DFT results

r2SCAN gives BeSrGeO4 (I-4, #82) an electron effective mass of 0.46 m0.
r2SCAN predicts that bridgmanite (MgSiO3) (Pnma, #62) has an electron effective mass of 0.46 m0.
r2SCAN gives W2NdKO8 (C2/m, #12) an electron effective mass of 3.20 m0.
r2SCAN+rVV10 gives La2SrSe4 (Pnma, #62) an electron effective mass of 0.69 m0.
r2SCAN+rVV10 gives NpAg2Cs2Se4 (C2/m, #12) an electron effective mass of 6.40 m0.
r2SCAN+U gives TiMnNa2F8 (Cmmm, #65) an electron effective mass of 34.00 m0.
r2SCAN+rVV10 predicts that C15H11NO2S6 (P-1) has an electron effective mass of 9.20 m0.
r2SCAN+rVV10 gives RuTlLiCl6 (P312, #149) an electron effective mass of 41.00 m0.
r2SCAN+rVV10 gives Ca2Rb3Cl7 (I4/mmm, #139) an electron effective mass of 0.46 m0.
r2SCAN gives AlCaGeF (P4/nmm, #129) an electron effective mass of 0.28 m0.
r2SCAN+rVV10 predicts that Pb2HF10P (P-1, #2) has an electron effective mass of 1.30 m0.
r2SCAN gives Cs2KZrF6 (R-3) an electron effective mass of 1.70 m0.
r2SCAN+rVV10 predicts that VPbCsS4 (P21/m, #11) has an electron effective mass of 3.60 m0.
r2SCAN+U predicts that MoTaCrO6 (C2/c, #15) has an electron effective mass of 2.90 m0.
r2SCAN gives NbTaMgO6 (P-31c, #163) an electron effective mass of 2.40 m0.
r2SCAN+rVV10 predicts that HfY3Na3Se8 (R-3m, #166) has an electron effective mass of 0.65 m0.
r2SCAN predicts that Cu3SbS3 (P21/c) has an electron effective mass of 0.99 m0.
r2SCAN gives Nb3Ba2RbO10 (P4/mmm, #123) an electron effective mass of 0.46 m0.
r2SCAN gives Mg3Si6P8 (P4332, #212) an electron effective mass of 2.10 m0.
r2SCAN+rVV10 gives TiBaLi2Se4 (I-42m, #121) an electron effective mass of 2.70 m0.
r2SCAN gives Hf2BaLiF11 (I4/m, #87) an electron effective mass of 10.00 m0.
r2SCAN+U gives Rh2FeBa4O9 (P321, #150) an electron effective mass of 2.30 m0.
r2SCAN predicts that NaLiThS3 (P21/m) has an electron effective mass of 1.10 m0.
r2SCAN+rVV10 gives NpSe2Br2 (C2/m, #12) an electron effective mass of 5.20 m0.
r2SCAN+rVV10 gives C2H7IN6 (Pna21) an electron effective mass of 18.00 m0.
r2SCAN+rVV10 gives ZnNa6Br6Cl2 (Fm-3m, #225) an electron effective mass of 0.46 m0.
r2SCAN+rVV10 predicts that C16H16N2O10Zn (P1) has an electron effective mass of 3.20 m0.
r2SCAN gives Cr3GaMg2S8 (R-3m, #166) an electron effective mass of 0.46 m0.
r2SCAN+rVV10 gives Tl6SI4 (P4/mnc, #128) an electron effective mass of 0.28 m0.
r2SCAN gives Ta2ZnO6 (P42/mnm, #136) an electron effective mass of 1.90 m0.
r2SCAN+rVV10 gives LiCs2Cl3 (C2/c, #15) an electron effective mass of 0.43 m0.
r2SCAN predicts that monoclinic RbH2PO4 (P21/c) has an electron effective mass of 0.51 m0.